We ran DFT (LDA) on CrFe₃Ge₈ in No. 21 and found that its ΔEf is -0.13 eV atom⁻¹.

We ran DFT-HSE06 on a two-dimensional structure of Cd₂AsI (remark: doubtful) and found that its EA is 3.81 eV.